amorphous phase of In-Ga-Zn-O with 2:1:2 cation stoichiometry, In atom (bonded to 5 O; 3.76 Å from the defect) at an O vacancy holding one H (charge -1; as H on metal; the missing O was bonded to 3 In and 1 Ga; nearest metals Ga at 1.8 Å, In at 2.2 Å, In at 2.4 Å, In at 2.5 Å and Ga at 3.4 Å) / r2SCAN (remark: such values missed their lab check, which had only other elements; a learned potential made the glass; it may ionize in a larger cell; metals trap two of the electrons, and in HSE06 such forms are almost never as stable as charge +1) / ¹¹⁵In C_Q -200 MHz / electric field gradient asymmetry parameter 0.81
amorphous InGaZnO4, In atom (bonded to 5 O; 3.27 Å from the defect) at an O vacancy with one H 2.7 Å away (charge -1; as H on metal; the missing O was bonded to 1 In and 3 Zn; the metals nearest to the vacant site are In at 1.4 Å, Zn at 2.2 Å, Zn at 2.4 Å, Zn at 3.0 Å and In at 3.2 Å) / HSE06 on r²SCAN geometries (remark: such values missed their lab check, which had only other elements; a learned potential made the glass; metals trap two of the electrons, and in HSE06 such forms are almost never as stable as charge +1; includes a lasting rearrangement of the glass) / ¹¹⁵In C_Q -200 MHz
a-InGaO (In:Ga = 1:2), In atom (bonded to 6 O at 2.10 to 2.39 Å), sample 7, generated by quenching, no defect introduced / r2SCAN (remark: such values missed their lab check, which had only other elements; a learned potential made the glass) / ¹¹⁵In C_Q 148 MHz / electric field gradient asymmetry parameter 0.16
amorphous In-Ga-Zn oxide (In:Ga:Zn = 5:1:3), In atom (bonded to 6 O; 3.90 Å from the defect) at an O vacancy holding two H (charge 0; as two H on metals; the missing O was bonded to 2 In and 2 Zn; nearest metals In at 2.1 Å, Zn at 2.3 Å, In at 2.4 Å, Zn at 2.6 Å and Zn at 3.7 Å) / r2SCAN (remark: such values missed their lab check, which had only other elements; a learned potential made the glass) / ¹¹⁵In C_Q 216 MHz / electric field gradient asymmetry parameter 0.72
amorphous In-Zn oxide (In:Zn = 5:1), In atom (bonded to 6 O; to 5 O without the defect; 3.12 Å from the defect) at interstitial H (charge -1; as a hydroxyl; nearest metals Zn at 2.4 Å, Zn at 2.4 Å, Zn at 2.5 Å, In at 2.5 Å and In at 3.1 Å) / LAK on r²SCAN geometries (remark: such values missed their lab check, which had only other elements; a learned potential made the glass; metals trap two of the electrons, and in HSE06 such forms are almost never as stable as charge +1; includes a lasting rearrangement of the glass) / ¹¹⁵In C_Q -275 MHz
amorphous In-Ga oxide (In:Ga = 2:1), In atom (with a share of the trapped electrons; neighbours O at 2.17, 2.21, 2.26, 2.32 and 2.36 Å; nearest metal In at 2.87 Å; 2.81 Å from the defect) at interstitial H (charge -1; as a hydroxyl; nearest metals Ga at 2.4 Å, In at 2.5 Å, In at 2.7 Å, In at 2.7 Å and In at 2.8 Å) / r2SCAN (remark: such values missed their lab check, which had only other elements; a learned potential made the glass; metals trap two of the electrons, and in HSE06 such forms are almost never as stable as charge +1) / ¹¹⁵In C_Q -187 MHz / electric field gradient asymmetry parameter 0.78
amorphous form of In2O3, In atom (bonded to 5 O and 1 H; to 6 O without the defect; 2.00 Å from the defect) at an O vacancy holding two H (charge +2; as one H on metal and a hydroxyl; the missing O was bonded to 4 In; nearest metals In at 2.1 Å, In at 2.1 Å, In at 2.4 Å, In at 2.6 Å and In at 3.5 Å) / r2SCAN (remark: such values missed their lab check, which had only other elements; a learned potential made the glass) / ¹¹⁵In C_Q -226 MHz / electric field gradient asymmetry parameter 0.73
a-InGaO (In:Ga = 1:1), In atom (bonded to 6 O; 3.90 Å from the defect) at an O vacancy (charge +2; the missing O was bonded to 2 In and 1 Ga; nearest metals In at 2.3 Å, In at 2.4 Å, Ga at 3.3 Å, In at 3.4 Å and In at 3.6 Å) / LAK on r²SCAN geometries (remark: such values missed their lab check, which had only other elements; a learned potential made the glass) / ¹¹⁵In C_Q -127 MHz
amorphous phase of In-Ga-Zn-O with 5:1:6 cation stoichiometry, In atom (bonded to 6 O; to 5 O without the defect; 3.92 Å from the defect) at an O vacancy holding two H (charge 0; as two H on metals; the missing O was bonded to 1 In and 2 Zn; nearest metals Zn at 1.9 Å, In at 2.1 Å, Zn at 2.1 Å, Zn at 2.8 Å and Zn at 3.0 Å) / r2SCAN (remark: such values missed their lab check, which had only other elements; a learned potential made the glass; includes a lasting rearrangement of the glass) / ¹¹⁵In C_Q -305 MHz / electric field gradient asymmetry parameter 0.65
amorphous phase of In-Ga-Zn-O with 1:4:1 cation stoichiometry, In atom (bonded to 5 O; to 6 O without the defect; 2.60 Å from the defect) at interstitial H (charge -1; as a hydroxyl; nearest metals Zn at 2.4 Å, Ga at 2.5 Å, In at 2.6 Å, Zn at 2.7 Å and Zn at 2.7 Å) / HSE06 on r²SCAN geometries (remark: such values missed their lab check, which had only other elements; a learned potential made the glass; it may ionize in a larger cell; metals trap two of the electrons, and in HSE06 such forms are almost never as stable as charge +1) / ¹¹⁵In C_Q 211 MHz
a-InZnO (In:Zn = 1:2), In atom (bonded to 4 O and 1 H; to 4 O without the defect; 1.87 Å from the defect) at an O vacancy holding one H (charge +1; as H on metal; the missing O was bonded to 1 In and 3 Zn; nearest metals Zn at 1.7 Å, In at 1.9 Å, Zn at 2.2 Å, Zn at 2.7 Å and In at 3.3 Å) / HSE06 on r²SCAN geometries (remark: such values missed their lab check, which had only other elements; a learned potential made the glass) / ¹¹⁵In C_Q -198 MHz
amorphous In-Zn oxide (In:Zn = 2:1), In atom (neighbours O at 2.05, 2.05, 2.12, 2.16 and 2.31 Å; nearest metal Zn at 2.89 Å; 2.26 Å from the defect) at an O vacancy (charge +2; the missing O was bonded to 3 In and 1 Zn; nearest metals In at 2.3 Å, Zn at 2.4 Å, In at 2.7 Å, In at 2.8 Å and In at 3.0 Å) / r2SCAN (remark: such values missed their lab check, which had only other elements; a learned potential made the glass; includes a lasting rearrangement of the glass) / ¹¹⁵In C_Q -252 MHz / electric field gradient asymmetry parameter 0.52
amorphous phase of In-Ga-Zn-O with 3:1:1 cation stoichiometry, In atom (bonded to 7 O; to 6 O without the defect; 3.92 Å from the defect) at an O vacancy holding two H (charge +2; as one H on metal and a hydroxyl; the missing O was bonded to 1 In and 2 Ga; nearest metals Ga at 1.9 Å, Ga at 2.2 Å, In at 2.8 Å, In at 3.4 Å and In at 3.5 Å) / LAK on r²SCAN geometries (remark: such values missed their lab check, which had only other elements; a learned potential made the glass) / ¹¹⁵In C_Q -236 MHz
amorphous phase of In-Ga-Zn-O with 2:1:1 cation stoichiometry, In atom (bonded to 5 O; 3.95 Å from the defect) at an O vacancy (charge +2; the missing O was bonded to 2 Ga and 1 Zn; nearest metals Ga at 1.8 Å, Zn at 1.9 Å, Ga at 2.7 Å, Ga at 2.7 Å and Ga at 3.4 Å) / LAK on r²SCAN geometries (remark: such values missed their lab check, which had only other elements; a learned potential made the glass) / ¹¹⁵In C_Q -306 MHz
amorphous phase of In-Ga-Zn-O with 3:2:1 cation stoichiometry, In atom (bonded to 6 O at 2.04 to 2.35 Å) (the lower in coupling of 2 such), sample 5, generated by quenching, no defect introduced / r2SCAN (remark: such values missed their lab check, which had only other elements; a learned potential made the glass; the sign means little, as η is near 1) / ¹¹⁵In C_Q -209 MHz / electric field gradient asymmetry parameter 0.98
amorphous phase of In-Ga-Zn-O with 2:3:1 cation stoichiometry, In atom (bonded to 5 O at 2.05 to 2.52 Å), sample 8, generated by quenching, no defect introduced / r2SCAN (remark: such values missed their lab check, which had only other elements; a learned potential made the glass) / ¹¹⁵In C_Q 205 MHz / electric field gradient asymmetry parameter 0.60
amorphous phase of In-Ga-Zn-O with 10:1:1 cation stoichiometry, In atom (bonded to 6 O; 3.70 Å from the defect) at an O vacancy holding one H (charge +1; as H on metal; the missing O was bonded to 2 Ga and 1 Zn; nearest metals Ga at 1.8 Å, Zn at 1.9 Å, Ga at 2.8 Å, Ga at 3.2 Å and In at 3.5 Å) / LAK on r²SCAN geometries (remark: such values missed their lab check, which had only other elements; a learned potential made the glass) / ¹¹⁵In C_Q 163 MHz
amorphous phase of In-Ga-Zn-O with 3:1:2 cation stoichiometry, In atom (bonded to 5 O; 3.52 Å from the defect) at an O vacancy with one H 4.4 Å away (charge -1; as H on metal; the missing O was bonded to 3 In; the metals nearest to the vacant site are In at 1.5 Å, In at 2.2 Å, Ga at 2.5 Å, In at 2.7 Å and In at 3.5 Å) / LAK on r²SCAN geometries (remark: such values missed their lab check, which had only other elements; a learned potential made the glass; it may ionize in a larger cell; metals trap two of the electrons, and in HSE06 such forms are almost never as stable as charge +1; includes a lasting rearrangement of the glass) / ¹¹⁵In C_Q -169 MHz
amorphous In-Zn oxide (In:Zn = 1:1), In atom (with a share of the trapped electrons; neighbours O at 2.13, 2.18, 2.18 and 2.31 Å; nearest metal In at 2.78 Å; 2.52 Å from the defect) at interstitial H (charge -1; as a hydroxyl; nearest metals In at 2.5 Å, In at 2.5 Å, In at 2.7 Å, Zn at 2.8 Å and In at 2.9 Å) / r2SCAN (remark: such values missed their lab check, which had only other elements; a learned potential made the glass; it may ionize in a larger cell; metals trap two of the electrons, and in HSE06 such forms are almost never as stable as charge +1) / ¹¹⁵In C_Q -233 MHz / electric field gradient asymmetry parameter 0.79
a-InZnO (In:Zn = 1:5), In atom (bonded to 5 O; 3.37 Å from the defect) at an O vacancy (charge 0; the missing O was bonded to 1 In and 3 Zn; nearest metals Zn at 1.7 Å, Zn at 1.7 Å, Zn at 1.7 Å, In at 2.5 Å and In at 3.4 Å) / LAK on r²SCAN geometries (remark: such values missed their lab check, which had only other elements; a learned potential made the glass) / ¹¹⁵In C_Q -94 MHz
a-InZnO (In:Zn = 1:3), In atom (neighbours O at 2.08, 2.13, 2.18 and 2.29 Å; H at 1.81 Å; nearest metal In at 3.09 Å; 1.81 Å from the defect) at an O vacancy holding one H (charge +1; as H on metal; the missing O was bonded to 3 In and 1 Zn; nearest metals In at 2.0 Å, In at 2.3 Å, Zn at 2.6 Å, In at 2.7 Å and In at 3.6 Å) / LAK on r²SCAN geometries (remark: such values missed their lab check, which had only other elements; a learned potential made the glass; the sign means little, as η is near 1) / ¹¹⁵In C_Q -195 MHz / electric field gradient asymmetry parameter 0.87
amorphous phase of In-Ga-Zn-O with 2:1:3 cation stoichiometry, In atom (bonded to 5 O; 3.50 Å from the defect) at interstitial H (charge -1; as H on metal; nearest metals Zn at 1.7 Å, Zn at 1.8 Å, Zn at 1.9 Å, Ga at 3.5 Å and In at 3.5 Å) / r2SCAN (remark: such values missed their lab check, which had only other elements; a learned potential made the glass; usually not the lowest form at this charge; includes a lasting rearrangement of the glass) / ¹¹⁵In C_Q 137 MHz / electric field gradient asymmetry parameter 0.51
amorphous phase of In-Ga-Zn-O with 4:1:1 cation stoichiometry, In atom (bonded to 6 O; 3.89 Å from the defect) at an O vacancy holding one H (charge -1; as H on metal; the missing O was bonded to 4 In; nearest metals In at 1.6 Å, In at 2.0 Å, In at 2.3 Å, In at 2.7 Å and In at 3.8 Å) / HSE06 on r²SCAN geometries (remark: such values missed their lab check, which had only other elements; a learned potential made the glass; it may ionize in a larger cell; metals trap two of the electrons, and in HSE06 such forms are almost never as stable as charge +1) / ¹¹⁵In C_Q -212 MHz